Computed values

Within MACE-MPA-0 (machine-learned potential), the (010) face of SrS2 [C2/c] (film thickness 6.7 Å) is found to have a surface energy σ of 0.75 J m-2.
The (11-20) face of IrRu3 [P-6m2] (film thickness 6.7 Å) was studied in vdW-DF-cx (remark: doubtful: it includes the strain energy of another functional's geometry), where its surface energy σ equals 4.13 J m-2.
The (110) face of Zn4Pt5W [P4/mmm] (film thickness 5.9 Å) was studied in PBEsol, where its surface energy σ equals 2.15 J m-2.
The (001) face of WSc [P4/nmm] (film thickness 15.0 Å) was studied in PBEsol, where its surface energy σ equals 0.83 J m-2.
Within BEEF-vdW, the (100) face of In2Ti [Cmmm] (film thickness 8.5 Å) (remark: doubtful: it includes the strain energy of another functional's geometry) is found to have a surface energy σ of 0.81 J m-2.
The (001) face of Co4ZrGe6 [I-42m] (film thickness 12.8 Å) was studied in HSE06 (remark: doubtful: it includes the strain energy of another functional's geometry), where its surface energy σ equals 1.42 J m-2.
The (11-20) face of Al2Ta3ZrC2 [P3m1] (film thickness 4.7 Å) was studied in r2SCAN, where its surface energy σ equals 2.63 J m-2.
Within N12, the (11-20) face of FeMn [P-6m2] (film thickness 8.5 Å) (remark: doubtful: it includes the strain energy of another functional's geometry) is found to have a surface energy σ of 3.34 J m-2.
The (100) surface of CsRbSb2S4 [C2] (11.8 Å film) was studied in r2SCAN, where its surface energy σ equals 0.22 J m-2.
Within r²SCAN+D4, the (100) face of anti-K2NiF4-type K4OBr2 (film thickness 10.2 Å) is found to have a surface energy σ of 0.24 J m-2.
The (010) face of NiPS [P21/c] (film thickness 10.9 Å) was studied in MACE-MPA-0 (machine-learned potential), where its surface energy σ equals 0.47 J m-2.
Within r2SCAN, the (001) face of Sc2S3 [Fddd] (film thickness 16.4 Å) is found to have a surface energy σ of 0.59 J m-2.
The (100) face of CuAl2-type In2Ag (film thickness 13.6 Å) was studied in PBEsol, where its surface energy σ equals 0.76 J m-2.
Within PET-MAD-S 1.6 (machine-learned potential), the (10-10) face of RhLiRb2Br6 [P-3m1] (film thickness 6.3 Å) is found to have a surface energy σ of 0.13 J m-2.
Within r2SCAN, the (100) face of Cd2OSe [Pnma] (film thickness 15.0 Å) is found to have a surface energy σ of 0.51 J m-2.
Within r2SCAN, the (110) face of Cu4Au5Ge [P4/mmm] (film thickness 8.8 Å) is found to have a surface energy σ of 1.02 J m-2.
The (0001) face of AlFe2 [P-3m1] (film thickness 5.1 Å) was studied in r2SCAN, where its surface energy σ equals 2.48 J m-2.
The (100) face of Zn4RuSc2 [P4/nmm] (film thickness 10.0 Å) was studied in r²SCAN+SOC (remark: doubtful: it includes the strain energy of another functional's geometry), where its surface energy σ equals 1.59 J m-2.
Within HSE06, the (110) surface of La2RhPdGe4 [Amm2] (6.2 Å film) (remark: doubtful: it includes the strain energy of another functional's geometry) is found to have a surface energy σ of 1.12 J m-2.
Within r2SCAN, the (11-20) face of Al2NiSr [R3m] (film thickness 6.3 Å) is found to have a surface energy σ of 1.06 J m-2.
Within LDA (VWN), the (010) face of MoNb5 [Cmmm] (film thickness 13.7 Å) (remark: doubtful: it includes the strain energy of another functional's geometry) is found to have a surface energy σ of 2.50 J m-2.
Within HSE06, the (100) face of NiCu2O3 [Pmmn] (film thickness 3.9 Å) (remark: not the ground state; doubtful: it includes the strain energy of another functional's geometry) is found to have a surface energy σ of 0.86 J m-2.
Within PBEsol, the (100) surface of Zr2PtSi2 [P4/mbm] (9.5 Å film) is found to have a surface energy σ of 2.15 J m-2.
Within r²SCAN+D3(BJ)-ATM+SOC, the (001) surface of In2Al [C2/c] (6.7 Å film) is found to have a surface energy σ of 0.62 J m-2.